Simulation summary

α-cristobalite SiO2(101) with 4.9 F per nm², then modified (added HF: 3.7 per nm²), recoil ejection of SiF2(OH) from the surface, kick along the outward normal to the group SiF2(OH) as a whole, which has 1 Si-O bond to the surface and whose Si lies 1.03 Å below the highest atom, 1.63 nm² cell at 0 K, one trajectory after a recoil of 13.49 eV / r2SCAN molecular dynamics / SiF2(OH) center-of-mass kinetic energy along the surface normal at 10.3 fs: 11.27 eV / SiF2(OH) center-of-mass kinetic energy along the surface normal at 20.8 fs: 8.63 eV / SiF2(OH) center-of-mass kinetic energy along the surface normal at 32.06 fs: 6.29 eV / SiF2(OH) center-of-mass kinetic energy along the surface normal at 46.43 fs: 3.96 eV / SiF2(OH) center-of-mass kinetic energy along the surface normal at 65.93 fs: 2.05 eV / SiF2(OH) center-of-mass kinetic energy along the surface normal at 91.43 fs: 1.20 eV